First-principles data

Q: What does mBEEF give for substitutional silicon on the carbon site (site 1 of 2) in V3W4C2N5 (space group #156) (dopant: Si, 25%)?
A: The D(E) averaged from about 0.4 eV below to about 0.4 eV above E_F is 0.365 states/eV per atom.

Q: What does r2SCAN meta-GGA give for substitutional carbon on the nitrogen site (site 2 of 4) in ordered Ta0.25Nb1.75N (space group #156) (1-in-16 replacement)?
A: The D(E) averaged from about 0.4 eV below to about 0.4 eV above E_F is 0.418 states/eV per atom.

Q: What does DFT-LDA give for CoCu2Al4 (space group R-3m)?
A: The D(E) averaged from about 0.4 eV below to about 0.4 eV above E_F is 0.473 states/eV per atom, the spin polarization ratio near the Fermi energy is -17.13 % and the maximum atom-resolved spin moment is 0.638 μB.

Q: What does v2-sregTM give for substitutional tin on the aluminum site in Y3CuAl3Si2 (space group #157) (1-in-9 replacement)?
A: The D(E) averaged from about 0.4 eV below to about 0.4 eV above E_F is 0.387 states/eV per atom.